DFT results

We ran a mean-field microkinetic model on r2SCAN+rVV10//rev-vdW-DF2 (worse than guessing on published processes) on the MoOCl3/HCOOH thermal ALD process for Mo on Mo(110) (doses: 10 Pa for 2 s then 100 Pa for 10 s, with 5 s purges) (remark: this model missed its lab check; saturation is unsure, as dense layers rebuild the surface; self-limited growth, with solid C favoured; not yet steady) and found that its net Mo GPC at 100 °C is 1.6 atoms/nm².
When thermal-mode ALD of MoSi2, step 1 Mo(PF3)6, step 2 SiH4, on the Si-terminated tetragonal MoSi2(112) growth surface (doses: 10 Pa for 2 s then 100 Pa for 10 s, with 5 s purges) is calculated with a mean-field microkinetic model on rev-vdW-DF2 (worse than guessing on published processes) (remark: this model missed its lab check; saturation is unsure, as dense layers rebuild the surface; no growth of MoSi2; that may be false, as this functional puts deposition too far uphill), the net Mo GPC at 100 °C is 0.00 atoms/nm², the net Si GPC at 100 °C is 0.00 atoms/nm², the net Mo GPC at 200 °C is 0.00 atoms/nm², the net Si GPC at 200 °C is 0.00 atoms/nm², the net Mo GPC at 300 °C is 0.00 atoms/nm² and the net Si GPC at 300 °C is 0.00 atoms/nm².